At the RPBE//r2SCAN+rVV10 level, the etch step (*Si)SiH3 + H(g) → *Si• + SiH4(g) (H• breaking the last Si-Si back bond; once the site has reacted with 2 H2) on H-terminated Si(111) with one H per top-layer Si atom (in-plane supercell area: 1.15 nm2) (remark: not checked against measurements; its electronic state is in doubt) shows a reaction energy from the separated reactants to the adsorbed products, before desorption of -2.13 eV and a product desorption energy of -0.13 eV.
According to RPBE//r2SCAN+rVV10, the reaction SiMe2(nOct)(NMe2) → SiMe2(nOct)* + NMe2* (SiMe2(nOct)(NMe2) = (dimethylamino)dimethyl(octyl)silane) on bare Ru(0001) (1.57 nm² cell) (remark: not checked against measurements) has a reaction energy with the products still adsorbed and the surface annealed, referenced to the separated reactants of 0.96 eV.